{"formula": "cadmium beryllium selenide (Cd4BeSe5)", "sg": "I-4", "xc": "r2SCAN+rVV10", "elastic constant (C11) [GPa]": 78.9, "elastic constant (C12) [GPa]": 44.4, "elastic constant (C13) [GPa]": 50.8, "elastic constant (C33) [GPa]": 76.1, "elastic constant (C44) [GPa]": 27.3, "elastic constant (C66) [GPa]": 21.8}
{"formula": "BaFeN3", "sg": "C2/m", "xc": "DFT (r2SCAN)", "elastic constant (C46) [GPa]": -1.1}